Simulation summary

| crystal | space group | functional | elastic Debye temperature [K] |
|---|---|---|---|
| Ni3AgCu2Al2 | Pmmm | DFT-PBEsol | 438.9 |
| TiTaRh5Pt | Pmm2 | DFT-r2SCAN | 459.3 |
| CdSeO4 | Cmcm | DFT-PBEsol | 294.8 |
| CaMg2NiSe4 | Fmmm | MACE-MPA-0 (machine-learned potential) | 329.4 |
| SrPd3B | Imma | DFT-r2SCAN | 275.1 |
| VPd2Au | R-3m | SevenNet-0 (machine-learned potential) | 226.1 |
| PbRuO3 | P21/m | DFT-HSE06 | 277.8 |
| Sr4MgS5 | I4/mmm | DFT-r2SCAN | 360.9 |
| InAl7N2As6 | Pmm2 | PET-OMAD-S (machine-learned potential) | 351.8 |
| Sr2NaAuO4 | P4/mmm | DFT-PBEsol | 374.2 |
| KTlZn2P2 | P-3m1 | DFT-PBEsol | 269.2 |
| LiGa3As2Se2 | P-4m2 | DFT-r2SCAN | 290.1 |